DFT results

formula  space group  case  theory  result
hexagonal TiPdGe  P-62m  -  DFT-PBEsol  lowest q = 0 optical phonon frequency ν_opt (minus sign if imaginary) 85.69 cm-1
cubic MgRuPdIn  F-43m  -2.4% biaxial strain parallel to (111)  DFT (LDA)  volume per atom 14.8 Å³ per atom
D022 VPd3  I4/mmm  +3% shear strain between [100] and [001]  MEAM (force field)  strain energy 4.086 meV atom⁻¹; shear component of the stress tensor 3.015 GPa
orthorhombic Zr2V2CN3  Cmmm  -  PBEsol+DMFT  max. long-lived d moment (PM state) 0.523 μ_B; highest instantaneous on-site magnetic moment of the d electrons 1.840 μ_B; effective mass enhancement 1.590